First-principles data

Task: estimate the HSE06 hybrid DFT result for oxygen vacancy near the a-HfO<sub>2</sub>/a-In<sub>2</sub>O<sub>3</sub> interface (6.5 Å from interface 1 in a-In<sub>2</sub>O<sub>3</sub>, coordinated by 4 In) (remark: one site in one model; a charge may be bound only by the small cell; a lower structure may be missing; this method missed its lab check).
Answer: effective correlation energy U (charge +1) -0.05 eV

Task: estimate the DD-PBE0 result for interstitial oxygen in low-density amorphous InGaZnO<sub>4</sub> (5.24 g/cm³) (peroxo species when q = 0, r(O–In) = 2.15, 2.43 Å and, for the partner atom, r(O′–In) = 2.15, 2.23 Å) (remark: a learned potential made the glass; not checked against measurements, and a related check on crystals missed; a single hole may be bound too weakly; one site in one model; includes a lasting rearrangement of the glass).
Answer: effective correlation energy U -1.01 eV

Q: What does HSE06 hybrid DFT give for oxygen vacancy near the Al<sub>2</sub>O<sub>3</sub>/Al<sub>0.25</sub>Ga<sub>0.75</sub>N(0001) interface (4.8 Å into amorphous Al<sub>2</sub>O<sub>3</sub> from interface 1 (Ga face, (0001), of Al<sub>0.25</sub>Ga<sub>0.75</sub>N), site bonded to 3 Al) (remark: one site in one model; a nearby site is lower; a lower state of another sort isn't counted; not converged with the cell's size; a lower structure may be missing; this method missed its lab check)?
A: The effective correlation energy U (charge +1) is 0.13 eV.

Q: What does r2SCAN meta-GGA give for a Si dangling bond (backed by two Si and one Ge) near the interface of nitrided SiO2 on Si0.75Ge0.25(110) strained to Si (0.7 Å into the Si0.75Ge0.25 from interface 1) (remark: one site in one model; the same calculation in HSE06 failed its lab check on Si and SiC)?
A: The effective correlation energy U (charge 0) is 0.73 eV.

Task: estimate the HSE06 hybrid DFT result for an interstitial O2 molecule in amorphous In-Ga oxide (In:Ga = 3:1) (at a site beside a void where it rests at charge 0 as a triplet O2 molecule, with O bonded to no metal, and O bonded to In at 2.49 Å) (remark: a learned potential made the glass; not checked against measurements, and a related check on crystals missed; one site in one model).
Answer: effective correlation energy U 0.35 eV

Task: estimate the DD-PBE0 result for self-localized holes in the peroxide configuration (q = +2) in an amorphous In-Ga-O network with 1 In to every 1 Ga (on atoms within a few angstroms of one oxygen site at the valence band top, originally bonded to gallium at 1.85 Å and indium at 2.06 and 2.16 Å) (remark: a learned potential made the glass; not checked against measurements, and a related check on crystals missed; a single hole may be bound too weakly; one site in one model).
Answer: effective correlation energy U -0.69 eV

Task: estimate the r2SCAN meta-GGA result for an interstitial O2 molecule in amorphous In-Ga-Zn oxide (In:Ga:Zn = 1:1:2) (mean over sites beside voids) (remark: a learned potential made the glass; not checked against measurements, and a related check on crystals missed).
Answer: effective correlation energy U 0.00 eV

Q: What does HSE06 (relaxed in HSE06) give for a-InGaZnO (In:Ga:Zn = 2:2:1) with one O atom replaced by N (O site originally coordinated by Ga (1.86 Å) and two In (2.09 and 2.23 Å)) (remark: a learned potential made the glass; not checked against measurements, and a related check on crystals missed; one site in one model; includes a lasting rearrangement of the glass)?
A: The effective correlation energy U is 0.32 eV.